Calculated properties

Formula & Case & Theory & Remark & Result \\
\hline
clean monoclinic HfO2(-111) surface & C atom (in C9H17HfN2; bonded to 3 H and N; one of 4 alike) of the adsorbed product of the step HfCp(NMe2)3 → Hf(C5H5)(NMe2)2* + NMe2*, 0.76 nm⁻² coverage & r²SCAN ΔSCF on r²SCAN+rVV10 geometries & not checked against measurements; the product may have lower forms & C 1s core-level shift relative to C bonded to 3 H and one N in gas-phase CpHf(NMe2)3 0.00 eV; initial-state contribution to ΔE_B(C 1s), referenced to the C site with one N and 3 H neighbors in Hf(C5H5)(NMe2)3(g) 1.04 eV; C 1s final-state shift with respect to C bonded to 3 H and N in the free HfCp(NMe2)3 molecule -1.04 eV \\
SiO2(101) (α-cristobalite, single SiOH: 4.9 nm⁻²) & C atom (bonded to 3 H and N; one of 2 alike) of intact adsorbed AlH3(NEtMe2), 0.61 nm⁻² coverage & HSE06 ΔSCF on r²SCAN+rVV10 geometries & not checked against measurements & core-level C 1s binding-energy shift (relative to C bonded to 3 H and N in gaseous AlH3(NEtMe2)) -0.34 eV \\
Mo(110), with half a layer of O in threefold hollows (2×1) & C atom (bonded to 3 H and Si; one of 3 alike) of intact adsorbed SiHMe3, coverage 0.89 per nm² & RPBE ΔSCF on r²SCAN+rVV10 geometries & not checked against measurements; at best metastable, as a reacted form is lower; the hole is probably overscreened in this small cell & core-level C 1s binding-energy shift (relative to C bonded to 3 H and Si in gaseous SiHMe3, after adding the adsorbate-free surface's work function) -0.67 eV \\
Ru(0001) with 1 ML of H in fcc sites & C atom (in C4HF6; bonded to F and 2 C) of reacted hexafluorobutadiene (turned into C4HF6 (with H from the slab, on Ru)), 0.99 nm⁻² coverage & r²SCAN ΔSCF on r²SCAN+rVV10 geometries & not checked against measurements; other products may be lower & core-level C 1s binding-energy shift (relative to C bonded to 2 C and F in gaseous C4F6, after adding the adsorbate-free surface's work function) -2.49 eV; initial-state part of the C 1s shift (relative to C bonded to 2 C and F in gaseous C4F6, after adding the adsorbate-free surface's work function) 0.14 eV; final-state (screening) part of the C 1s shift (relative to C bonded to 2 C and F in gaseous C4F6, after adding the adsorbate-free surface's work function) -2.63 eV \\